Calculated properties

crystal & theory & distance to the nearest H atom (at its lowest site) [Å] & height above the clean surface's outermost atom (at its lowest site) [Å] & Bader charge (at its lowest site) [e] & magnitude of its Hirshfeld spin moment (at its lowest site) [μB] \\
\hline
single Mg adatom on fully H-passivated 4H-SiC(0001), one H on every outermost Si atom & r2SCAN+rVV10 & 3.50 & 3.04 & 0.04 & 0.00 \\